crystal, space group, system, method, remark, defect formation energy [eV]
Au2Cu4Sn3Bi3, P3m1, "neutral B interstitial, 36-atom cell, from the pure elements", r2SCAN+SOC, doubtful, 2.38